Calculated properties

La₃TlZn₂ [P3̄m1, No. 164]; LDA (remark: doubtful: it includes the strain energy of another functional's geometry); ΔH_mix relative to LaTl (Pm3̄m) and LaZn (Pm3̄m): 23.08 meV/atom